When the recoil ejection of NH3 from the surface of initially clean TiN(100) with 8.4 H atoms added per nm² (kick along the outward normal to the group NH3 as a whole, which has 1 N-Ti bond to the surface and whose N lies 0.65 Å below the highest atom, 0.71 nm² cell at 0 K, one trajectory after a recoil of 1.492 eV) is calculated with r2SCAN molecular dynamics (remark: may be off, as the trajectory didn't conserve energy well), the strongest force attracting the NH3 species back towards the surface is 1.11 eV/Å, the distance risen by the NH3 when the restoring force peaks is 0.46 angstrom, the emission angle θ with respect to the surface normal as the NH3 comes clear is 4 °, the in-plane centre-of-mass kinetic energy of the NH3 group as it comes free is 0.00 eV, the rotational and vibrational kinetic energy of NH3 on leaving the surface is 0.01 eV and the lattice kinetic energy as the departing NH3 clears the slab is 0.05 eV.